PdHf2O5 in C2, monoclinic, no spin
functional: r²SCAN
atomic volume: 11.8 Å³ per atom

Zn3Be2O5 in P3, trigonal
functional: r²SCAN
mass density: 5.01 g/cm³
energy relative to the most stable decomposition products: 54 meV atom⁻¹
E_coh: 4.74 eV per atom

NiGe4 in R-3m
functional: r²SCAN
mass density: 6.18 g/cm³
energy relative to the most stable decomposition products: 51 meV atom⁻¹
E_coh: 4.09 eV per atom
DOS(E_F): 0.19 per eV per atom

ZnAl2SnO6 in R3, rhombohedral
functional: r²SCAN+rVV10
mass density: 5.66 g/cm³
energy relative to the most stable decomposition products: 103 meV atom⁻¹
E_coh: 5.52 eV per atom

Sn2SiTe6 in Cm, monoclinic
functional: r²SCAN+rVV10
E_form: -0.15 eV per atom

NiSc3O6 in R-3, rhombohedral
functional: HSE
remark: the magnetic order is undecided
total magnetic moment per atom: 0.00 μ_B/atom

CaC2 in P42/mnm
functional: r²SCAN
total magnetic moment per atom: 0.00 μ_B/atom

Li2Fe2Ru2O9 (11-20) in P-3c1, trigonal
functional: r²SCAN
surface energy per unit area: 1.20 J/m²

Zr4PtGa3 (210) in Amm2, orthorhombic
functional: r²SCAN
work function: 4.31 eV

Ba2Al2Te5 in R-3m
functional: r²SCAN
mass density: 4.66 g/cm³
energy relative to the most stable decomposition products: 233 meV atom⁻¹
E_coh: 3.59 eV per atom

SrLaCuN2 in P4/nmm
functional: r²SCAN
atomic volume: 17.9 Å³ per atom

CuCr3Se5 in Pna21, orthorhombic
functional: r²SCAN
atomic volume: 19.9 Å³ per atom